## cubic AlNi7 (Fm-3m)
optPBE-vdW results
near-Fermi-level density of states (DOS, window half-width ≈ 0.4 eV): 1.304 states/eV per atom
spin polarisation near the Fermi level: -34.82 %
maximum local spin moment: 0.406 Bohr magnetons